Calculated properties

r2SCAN predicts that CaRu6As4 in P-6m2 has an electrons per atom (filled shells, Ru 4d) of 7.4, a band centre from the Fermi level (filled shells, Ru 4d) of -2.35 eV, an electrons per atom (filled shells, As 4s) of 1.5, a band centre from the Fermi level (filled shells, As 4s) of -12.17 eV, an electrons per atom (filled shells, As 4p) of 3.4 and a band centre from the Fermi level (filled shells, As 4p) of -4.65 eV.
r2SCAN gives Ba2ReO5(OH) in Cm an electron density of states mass of 1.7 m_e, an effective density of conduction states at 300 K of 5.7e+19 per cm³, a distance to the next conduction band of 0.39 eV, a hole mass of 4.9 m_e, a hole density of states mass of 5.2 m_e and an effective density of valence states at 300 K of 2.9e+20 per cm³.
r2SCAN gives Sc4AlN2S in P-6m2 a resistivity times mean free path along worst axis of 184 ×10⁻¹⁶ Ω m².
r2SCAN predicts that Mg2NbB6 in P6/mmm has a nearest neighbours (B–B) of 1.77 Å, a nearest neighbours (Nb–B) of 2.45 Å and a nearest neighbours (Mg–B) of 2.46 Å.